First-principles data

At the r²SCAN+D3(BJ)-ATM level, tetragonal Ba₂AlTaO₆ [P4/mmm, #123] shows a bulk modulus of 177 GPa. According to PET-MAD-S 1.6 (machine-learned potential), a sheet of HfZrO3Te (+2% uniaxial strain along a shortest lattice vector) has an energy relative to the unstrained cell of 3.002 meV/atom and a uniaxial stress, positive in tension of 2.243 N/m. According to PBE+D3(BJ), a sheet of AlBAs2 (on the lattice of AlBP2) has an electron affinity of 3.33 eV. At the DFT (PBE) level, orthorhombic SrTiO₃ [Amm2, #38] (-1.5% axial strain in the [001] direction) shows a longest distance from Sr to its first shell of neighbours of 2.843 Å and a mean transverse strain of 0.279 %.